We ran r²SCAN+U on K5NaCe2S6O24 in C2/m and found that its isochoric specific heat at 298 K is 0.604 J/(g K). We ran HSE06+SOC on n-type carriers in AgCaAsO4 in Cmcm and found that its Seebeck coefficient at 600 K (doping 1e+18 per cm³) is -462 μV/K, its Seebeck coefficient at 600 K (doping 1e+19 per cm³) is -268 μV/K and its Seebeck coefficient at 600 K (doping 1e+20 per cm³) is -103 μV/K. When Ba2SrIn2O6 in I4/mmm is calculated with r2SCAN meta-GGA, the volume is 17 Å³ per atom. When n-type carriers in V2ZnBaO7 in P2_1/c is calculated with HSE06+SOC (remark: The electrons are so heavy that they may hop rather than move in bands, which the calculation assumes), the Seebeck coefficient at 600 K (doping 1e+18 per cm³) is -789 μV/K, the Seebeck coefficient at 600 K (doping 1e+19 per cm³) is -591 μV/K, the Seebeck coefficient at 600 K (doping 1e+20 per cm³) is -392 μV/K and the Seebeck coefficient at 600 K (doping 1e+21 per cm³) is -191 μV/K.